Compound	Symmetry	System	Theory	Remark	¹⁷O quadrupole coupling constant [MHz]	Integrated spin magnetization in the atom's Voronoi volume [electrons]
monoclinic HfO2	P21/c	Sc on Hf's site, charge +1, spin 1, about C1 symmetry, nucleus: O with 2 Hf at 2.16 to 2.27 Å and 1 Sc at 2.19 Å, 2.72 Å from the atom with the most spin	r²SCAN on HSE06 geometries	a lower, rearranged state exists	-10.7	0.701